When the recoil ejection of Cl from the surface of chlorinated monoclinic HfO2(-111), with 2.3 terminal Cl and 6.9 bridging Cl per nm² (kick 25° from the outward normal at a random open azimuth to the Cl atom, which has 1 Cl-Hf bond to the surface and is outermost, 1.31 nm² cell at 0 K, one trajectory after a recoil of 6.091 eV) is calculated with r2SCAN molecular dynamics (remark: the fragment may still share charge with the slab where its flight was stopped), the max. Cl restoring force is 2.09 eV/Å, the height of the Cl atom above its initial position when the force peaks is 0.63 angstrom, the ejection angle from the surface normal as the Cl clears the surface is 39 °, the parallel kinetic energy E_∥ of Cl on clearing the surface is 0.82 eV, the kinetic energy in the slab upon escape of the chlorine atom is 0.39 eV and the largest slab-atom displacement at the moment the ejected Cl comes clear is 0.41 angstrom.

We ran r2SCAN molecular dynamics on the recoil ejection of Cl from the surface of H/Si(100)-(2×1) (1 H per dimer atom) + HCl (0.8 nm⁻²) (5.014 eV primary knock-on atom Cl in the topmost position, 1 Cl–Si bond to the slab, directed along the normal toward vacuum, 1.18 nm² cell, 0 K, one simulation) and found that its max. Cl restoring force is 2.51 eV/Å, its height of the Cl atom above its initial position when the force peaks is 0.60 angstrom, its ejection angle from the surface normal as the Cl clears the surface is 19 °, its parallel kinetic energy E_∥ of Cl on clearing the surface is 0.07 eV, its kinetic energy in the slab upon escape of the chlorine atom is 0.29 eV and its largest slab-atom displacement at the moment the ejected Cl comes clear is 0.29 angstrom.

When the recoil ejection of Cl from the surface of initially adsorbate-free Cu(110) slab with Cl added at an areal density of 8.4 nm⁻² (outward normal impulse on an outermost chlorine atom bound to the surface via 2 copper neighbors, recoil energy 4.011 eV, one trajectory in a 0.72 nm² simulation cell at 0 K) is calculated with r2SCAN molecular dynamics, the max. Cl restoring force is 2.22 eV/Å, the height of the Cl atom above its initial position when the force peaks is 0.58 angstrom, the ejection angle from the surface normal as the Cl clears the surface is 0 °, the parallel kinetic energy E_∥ of Cl on clearing the surface is 0.00 eV, the kinetic energy in the slab upon escape of the chlorine atom is 0.14 eV and the largest slab-atom displacement at the moment the ejected Cl comes clear is 0.25 angstrom.

We ran r2SCAN molecular dynamics on the recoil ejection of Cl from the surface of Cl-terminated Si₀.₅Ge₀.₅(100)-(2×1) (one Cl per dimer atom) (4.012 eV primary knock-on atom Cl in the topmost position, 1 Cl–Ge bond to the slab, directed along the normal toward vacuum, 1.22 nm² cell, 0 K, one simulation) and found that its max. Cl restoring force is 2.34 eV/Å, its height of the Cl atom above its initial position when the force peaks is 0.58 angstrom, its ejection angle from the surface normal as the Cl clears the surface is 20 °, its parallel kinetic energy E_∥ of Cl on clearing the surface is 0.05 eV, its kinetic energy in the slab upon escape of the chlorine atom is 0.15 eV and its largest slab-atom displacement at the moment the ejected Cl comes clear is 0.41 angstrom.

When the recoil ejection of Cl from the surface of initially adsorbate-free Ru(0001) slab with Cl added at an areal density of 4.0 nm⁻² (outward normal impulse on an outermost chlorine atom bound to the surface via 3 ruthenium neighbors, recoil energy 4.087 eV, one trajectory in a 0.76 nm² simulation cell at 0 K) is calculated with r2SCAN molecular dynamics, the max. Cl restoring force is 2.06 eV/Å, the height of the Cl atom above its initial position when the force peaks is 0.68 angstrom, the ejection angle from the surface normal as the Cl clears the surface is 1 °, the parallel kinetic energy E_∥ of Cl on clearing the surface is 0.00 eV, the kinetic energy in the slab upon escape of the chlorine atom is 0.03 eV and the largest slab-atom displacement at the moment the ejected Cl comes clear is 0.08 angstrom.

We ran r2SCAN molecular dynamics on the recoil ejection of Cl from the surface of initially bare Mo(110), then modified (added Cl: 3.6 per nm²) (kick along the outward normal to the Cl atom, which has 3 Cl-Mo bonds to the surface and is outermost, 0.84 nm² cell at 0 K, one trajectory after a recoil of 4.735 eV) and found that its max. Cl restoring force is 2.06 eV/Å, its height of the Cl atom above its initial position when the force peaks is 0.69 angstrom, its ejection angle from the surface normal as the Cl clears the surface is 5 °, its parallel kinetic energy E_∥ of Cl on clearing the surface is 0.01 eV, its kinetic energy in the slab upon escape of the chlorine atom is 0.07 eV and its largest slab-atom displacement at the moment the ejected Cl comes clear is 0.14 angstrom.

We ran r2SCAN molecular dynamics on the recoil ejection of Cl from the surface of Cl/Ge(111) with one Cl atop every surface Ge atom (3.943 eV primary knock-on atom Cl in the topmost position, 1 Cl–Ge bond to the slab, directed along the normal toward vacuum, 1.25 nm² cell, 0 K, one simulation) and found that its max. Cl restoring force is 2.52 eV/Å, its height of the Cl atom above its initial position when the force peaks is 0.49 angstrom, its ejection angle from the surface normal as the Cl clears the surface is 1 °, its parallel kinetic energy E_∥ of Cl on clearing the surface is 0.00 eV, its kinetic energy in the slab upon escape of the chlorine atom is 0.37 eV and its largest slab-atom displacement at the moment the ejected Cl comes clear is 0.66 angstrom.

We ran r2SCAN molecular dynamics on the recoil ejection of Cl from the surface of initially adsorbate-free TiN(100) slab with Cl added at an areal density of 5.6 nm⁻² (4.23 eV primary knock-on atom Cl in the topmost position, 1 Cl–Ti bond to the slab, directed along the normal toward vacuum, 0.71 nm² cell, 0 K, one simulation) and found that its max. Cl restoring force is 2.40 eV/Å, its height of the Cl atom above its initial position when the force peaks is 0.59 angstrom, its ejection angle from the surface normal as the Cl clears the surface is 0 °, its parallel kinetic energy E_∥ of Cl on clearing the surface is 0.00 eV, its kinetic energy in the slab upon escape of the chlorine atom is 0.48 eV and its largest slab-atom displacement at the moment the ejected Cl comes clear is 0.23 angstrom.